DFT results

Formula, Symmetry, System, Method, Result
MgLaIrSi2, No. 119, -, MACE-MPA-0 (machine-learned potential), lowest Γ-point phonon frequency excluding acoustic modes (imaginary reported as negative) 91.72 cm^-1
ordered Pt4Zn0.5Cd2.5Al, No. 38, -, HSE06, N(E) within ~0.4 eV of E_F 0.204 states/eV per atom; mixing enthalpy with respect to I4/mmm Pt4Zn3Al and I4/mmm Pt4Cd3Al 27.10 meV atom⁻¹
RbGdTe4, No. 125, -, HSE06, maximum site-projected spin moment 6.902 μ_B
Sr2CaNbO6, P21/c, "neutral O vacancy (site 2 of 3), 40-atom cell", r2SCAN+D3(BJ)-ATM, N(E) within ~0.4 eV of E_F 0.759 states/eV per atom